Calculated properties

| compound | space group | system | functional | remark | result |
|---|---|---|---|---|---|
| WMoAl2N4 | P3m1 | (11-20) surface, 4.5 Å film | PBEsol+DMFT | - | largest paramagnetic-state d-shell local moment at long times 0.108 Bohr magnetons; largest unscreened (instantaneous) d-shell local moment 1.719 Bohr magnetons |
| TaFeGa5 | P4/mmm | - | PBEsol+DMFT | - | largest paramagnetic-state d-shell local moment at long times 0.234 Bohr magnetons; largest unscreened (instantaneous) d-shell local moment 1.675 Bohr magnetons; quasiparticle mass enhancement factor m*/mb 1.164 |
| Fe₁₂CoGe₃ | Pm3̄m, #221 | - | PBEsol+DMFT | - | largest paramagnetic-state d-shell local moment at long times 2.222 Bohr magnetons; largest unscreened (instantaneous) d-shell local moment 2.536 Bohr magnetons |
| BaYMn4P4 | P4/mmm | neutral P vacancy (4-fold site), 40-atom cell | PBEsol+DMFT | - | largest paramagnetic-state d-shell local moment at long times 2.845 Bohr magnetons; largest unscreened (instantaneous) d-shell local moment 3.167 Bohr magnetons |
| FeCoNi3 | R3m | - | PBEsol+DMFT | - | largest paramagnetic-state d-shell local moment at long times 1.832 Bohr magnetons; largest unscreened (instantaneous) d-shell local moment 2.389 Bohr magnetons |
| gamma2-Mn₅Al₈ | R3m, #160 | Mg atom occupying a Mn lattice site (next to 6 Al and 6 Mn), sublattice concentration 1/10 | PBEsol+DMFT | - | largest paramagnetic-state d-shell local moment at long times 2.778 Bohr magnetons; largest unscreened (instantaneous) d-shell local moment 3.156 Bohr magnetons |
| Zr₂VN₂ | C2/m, #12 | (1 1 0)-oriented surface, slab thickness = 4.1 Å | PBEsol+DMFT | - | largest paramagnetic-state d-shell local moment at long times 0.204 Bohr magnetons; largest unscreened (instantaneous) d-shell local moment 1.745 Bohr magnetons; quasiparticle mass enhancement factor m*/mb 1.093 |
| AgSnMnTe₃ | P2₁/m, #11 | (1 0 0)-oriented surface, slab thickness = 15.1 Å | PBEsol+DMFT | - | largest paramagnetic-state d-shell local moment at long times 3.856 Bohr magnetons; largest unscreened (instantaneous) d-shell local moment 3.962 Bohr magnetons |
| TaNb₂Ge₂ | P4/mbm, #127 | - | PBEsol+DMFT | - | largest paramagnetic-state d-shell local moment at long times 0.092 Bohr magnetons; largest unscreened (instantaneous) d-shell local moment 1.717 Bohr magnetons; quasiparticle mass enhancement factor m*/mb 1.055 |
| MoFe₂Pt₃ | P4/mmm, #123 | (1 1 0)-oriented surface, slab thickness = 5.7 Å | PBEsol+DMFT | - | largest paramagnetic-state d-shell local moment at long times 2.868 Bohr magnetons; largest unscreened (instantaneous) d-shell local moment 2.998 Bohr magnetons |
| Sr₄Ru₂CoNiSi₄ | I4̄2m, #121 | - | PBEsol+DMFT | - | largest paramagnetic-state d-shell local moment at long times 0.070 Bohr magnetons; largest unscreened (instantaneous) d-shell local moment 1.385 Bohr magnetons; quasiparticle mass enhancement factor m*/mb 1.073 |
| Fe3Si | P4/mmm | neutral Si vacancy, 32-atom cell | PBEsol+DMFT | - | largest paramagnetic-state d-shell local moment at long times 2.147 Bohr magnetons; largest unscreened (instantaneous) d-shell local moment 2.479 Bohr magnetons |
| LaRu | P6₃/mmc, #194 | - | PBEsol+DMFT | - | largest paramagnetic-state d-shell local moment at long times 0.080 Bohr magnetons; largest unscreened (instantaneous) d-shell local moment 1.498 Bohr magnetons; quasiparticle mass enhancement factor m*/mb 1.109 |
| PrCoGe₃ | I4mm, #107 | - | PBEsol+DMFT | - | largest paramagnetic-state d-shell local moment at long times 0.079 Bohr magnetons; largest unscreened (instantaneous) d-shell local moment 1.347 Bohr magnetons; quasiparticle mass enhancement factor m*/mb 1.116 |
| Ta₃W₂Fe | P4/mmm, #123 | neutral W vacancy defect, 24 atoms per supercell | PBEsol+DMFT | - | largest paramagnetic-state d-shell local moment at long times 0.705 Bohr magnetons; largest unscreened (instantaneous) d-shell local moment 1.873 Bohr magnetons |
| TiCu₂Al | Fm3̄m, #225 | Zn atom occupying an Al lattice site, sublattice concentration 1/8 | PBEsol+DMFT | - | largest paramagnetic-state d-shell local moment at long times 0.136 Bohr magnetons; largest unscreened (instantaneous) d-shell local moment 1.669 Bohr magnetons |
| beta-MoGe₂ | - | (1 0 0)-oriented surface, slab thickness = 4.9 Å | PBEsol+DMFT | - | largest paramagnetic-state d-shell local moment at long times 0.095 Bohr magnetons; largest unscreened (instantaneous) d-shell local moment 1.765 Bohr magnetons; quasiparticle mass enhancement factor m*/mb 1.067 |
| Sr₂NiTaO₆ | I4/m, #87 | Na atom occupying a Sr lattice site, sublattice concentration 1/8 | PBEsol+DMFT | - | largest paramagnetic-state d-shell local moment at long times 0.614 Bohr magnetons; largest unscreened (instantaneous) d-shell local moment 1.306 Bohr magnetons |
| Ba₂CuO₂F₂ | I4/mmm, #139 | neutral Cu vacancy defect, 35 atoms per supercell | PBEsol+DMFT | - | largest paramagnetic-state d-shell local moment at long times 0.216 Bohr magnetons; largest unscreened (instantaneous) d-shell local moment 0.824 Bohr magnetons |
| TaNb5Te8 | Pm | - | PBEsol+DMFT | - | largest paramagnetic-state d-shell local moment at long times 0.125 Bohr magnetons; largest unscreened (instantaneous) d-shell local moment 1.727 Bohr magnetons; quasiparticle mass enhancement factor m*/mb 1.097 |
| Hf₂Zr₂VS₁₀ | C2/m, #12 | - | PBEsol+DMFT | - | largest paramagnetic-state d-shell local moment at long times 1.104 Bohr magnetons; largest unscreened (instantaneous) d-shell local moment 1.860 Bohr magnetons |
| Fe₆Co₂Pd₃Ni | P4mm, #99 | Cr atom occupying a Fe lattice site (site 3 of 6), x_Cr = 8.33% | PBEsol+DMFT | - | largest paramagnetic-state d-shell local moment at long times 2.661 Bohr magnetons; largest unscreened (instantaneous) d-shell local moment 2.921 Bohr magnetons |
| MgNiIn₅ | P4/mmm, #123 | neutral Ni vacancy defect, 28 atoms per supercell | PBEsol+DMFT | - | largest paramagnetic-state d-shell local moment at long times 0.066 Bohr magnetons; largest unscreened (instantaneous) d-shell local moment 0.953 Bohr magnetons |
| Ta₅Co | C2/m, #12 | - | PBEsol+DMFT | - | largest paramagnetic-state d-shell local moment at long times 0.263 Bohr magnetons; largest unscreened (instantaneous) d-shell local moment 1.504 Bohr magnetons; quasiparticle mass enhancement factor m*/mb 1.128 |
| BaSrRu₂Te₂O₁₂ | C2, #5 | - | PBEsol+DMFT | - | largest paramagnetic-state d-shell local moment at long times 1.713 Bohr magnetons; largest unscreened (instantaneous) d-shell local moment 2.069 Bohr magnetons |
| BaSrCoWO6 | F-43m | neutral Sr-on-Ba antisite, 40-atom cell | PBEsol+DMFT | not the ground state | largest paramagnetic-state d-shell local moment at long times 2.844 Bohr magnetons; largest unscreened (instantaneous) d-shell local moment 2.879 Bohr magnetons |
| Na₂InRhSe₄ | P2/m, #10 | - | PBEsol+DMFT | - | largest paramagnetic-state d-shell local moment at long times 0.000 Bohr magnetons; largest unscreened (instantaneous) d-shell local moment 1.155 Bohr magnetons |
| La₂Cu₃MnGe₄ | C222, #21 | - | PBEsol+DMFT | - | largest paramagnetic-state d-shell local moment at long times 3.422 Bohr magnetons; largest unscreened (instantaneous) d-shell local moment 3.593 Bohr magnetons |
| cubic perovskite BaFeO₃ | - | Se atom occupying an O lattice site, x_Se = 16.7% | PBEsol+DMFT | - | largest paramagnetic-state d-shell local moment at long times 4.001 Bohr magnetons; largest unscreened (instantaneous) d-shell local moment 4.116 Bohr magnetons |
| HfCo₄Ag | F4̄3m, #216 | neutral antisite Ag on the Hf sublattice, 24 atoms per supercell | PBEsol+DMFT | - | largest paramagnetic-state d-shell local moment at long times 0.789 Bohr magnetons; largest unscreened (instantaneous) d-shell local moment 1.588 Bohr magnetons |
| TiCu8 | I4/mmm | (110) surface, 10.9 Å film | PBEsol+DMFT | - | largest paramagnetic-state d-shell local moment at long times 0.354 Bohr magnetons; largest unscreened (instantaneous) d-shell local moment 1.686 Bohr magnetons; quasiparticle mass enhancement factor m*/mb 1.137 |
| PtCu3 | Pm-3m | Fe substituting for Pt, 25% Fe | PBEsol+DMFT | - | largest paramagnetic-state d-shell local moment at long times 2.569 Bohr magnetons; largest unscreened (instantaneous) d-shell local moment 2.715 Bohr magnetons |